With PBE+D3(BJ), we obtain for In3Bi [Fm-3m, No. 225] (remark: doubtful) a mean Fermi speed of 9.700 10⁵ m/s.
With DFT (PBEsol), we obtain for alpha-Co [P6_3/mmc, No. 194] (+2.4% (0001) biaxial strain) (remark: doubtful) a mean Fermi speed of 3.393 10⁵ m/s.
With DFT (PBEsol), we obtain for AlAg [R-3m, No. 166] (remark: doubtful) a mean Fermi speed of 9.412 10⁵ m/s.
Calculations on HfMoN2 [P-6m2, No. 187] with r2SCAN meta-GGA (remark: doubtful) yield a mean Fermi speed of 2.721 10⁵ m/s.